We ran PBEsol on Co$_4$P$_4$SeS$_3$ in R3 and found that its longitudinal sound velocity v$_l$ (polycrystalline) is 7.849 km/s, its polycrystalline transverse sound velocity is 4.840 km/s and its Debye characteristic temperature from elastic data is 675.3 K.
We ran r2SCAN on MgCs$_2$GeCl$_6$ in Fm-3m (on the lattice of Cs2CdGeCl6) (remark: without LO-TO splitting) and found that its highest phonon wavenumber at q = 0 (without LO–TO splitting) is 248 cm⁻¹.
We ran r2SCAN on GaZnIrSr in R3m (remark: doubtful) and found that its Drude plasma energy ħω_p along the c axis is 1.462 eV and its ρλ figure of merit for c-axis transport is 89.91 10⁻¹⁶ Ω m².
When TaAgTlKSe$_4$ in I222 is calculated with PBEsol, the cell volume per atom is 26.2 A^3/atom.
When Mo$_2$NbW$_6$Ta$_3$ in Immm is calculated with rVV10 (remark: doubtful: it includes the strain energy of another functional's geometry), the formation energy from the elements is -0.07 eV per atom.
We ran BEEF-vdW on W2MoSi in P42/mmc (on the lattice of V2MoSi) and found that its average DOS within approximately ±0.2 eV of the Fermi level is 0.409 states/eV per atom.
When Ga3AlP2Sb2 in P3m1 is calculated with HSE06, the cell volume per atom is 24.5 A^3/atom.
We ran r2SCAN+SOC on Co$_4$RhNb in F-43m and found that its average DOS within approximately ±0.2 eV of the Fermi level is 1.080 states/eV per atom, its largest single-site spin moment (m$_{max}$) is 1.780 μ_B and its maximum absolute local orbital moment is 0.066 μ_B.
When Ga$_3$Ag in P4/mmm is calculated with HSEsol+SOC (remark: doubtful), the mean Fermi speed is 10.90 10⁵ m/s.
When In$_2$ScYN$_4$ in Pmm2 (-3% uniaxial strain along [001], other dimensions held) is calculated with HSE06, the calculated energy gap is 2.73 eV.
We ran r2SCAN-L on Pd$_3$Pt$_2$ in I4/mmm (+1.5% biaxial strain in the (110) plane) and found that its average DOS within approximately ±0.2 eV of the Fermi level is 2.015 states/eV per atom, its elastic strain energy is 2.833 meV per atom and its average in-plane normal stress (+ tensile, − compressive) is 1.880 GPa.
We ran PBEsol on Hg4CdSeTe4 in R3m (+3.6% shear strain between [11-20] and [0001]) (remark: without LO-TO splitting) and found that its highest phonon wavenumber at q = 0 (without LO–TO splitting) is 159 cm⁻¹.
When Pb$_6$S$_5$Te in C2/m is calculated with HSE06, the formation energy from the elements is -0.53 eV per atom.
When Ga$_3$AlAg$_6$Ca$_2$ in P-6m2 is calculated with PET-OMat-S (machine-learned potential), the bulk modulus B is 68 GPa.
When LaSc2Ni in P4/mmm is calculated with HSE06, the lowest Γ-point phonon frequency excluding acoustic modes (imaginary reported as negative) is 82.53 cm⁻¹.
When In$_3$ScO$_6$ in R3 is calculated with HSE06, the electron effective mass is 0.29 m_0.
When Al$_4$Si$_4$As$_3$P in Cm is calculated with PBEsol, the formation energy from the elements is -0.25 eV per atom.
We ran r2SCAN on Al$_2$GaBN$_4$ in I-4 (at 2 GPa) and found that its change in cell volume is -0.821 %.
When Cs2Sr2AsBi in P4mm is calculated with r2SCAN, the cell volume per atom is 45.9 A^3/atom.
When AuPt$_5$ in P4/mmm (-1.2% biaxial strain in the (001) plane) is calculated with r2SCAN, the cell volume per atom is 15.6 A^3/atom.
When PbSnMg$_2$S$_2$Se$_2$ in Cm is calculated with PET-OMAD-S+D3(BJ) (machine-learned potential), the formation energy from the elements is -0.96 eV per atom.
When Bi$_2$GaInS$_2$ in Cm (+3.38% shear strain between [001] and [010]) is calculated with HSE06+D3(BJ) (remark: without LO-TO splitting), the highest phonon wavenumber at q = 0 (without LO–TO splitting) is 297 cm⁻¹.
We ran HISS on gupeiite (triiron silicide) (-2.4% uniaxial strain along [001]) (remark: doubtful; without LO-TO splitting) and found that its highest phonon wavenumber at q = 0 (without LO–TO splitting) is 325 cm⁻¹.
We ran MS-B86bl on Rh$_3$V$_2$ in Immm and found that its cell volume per atom is 13.6 A^3/atom.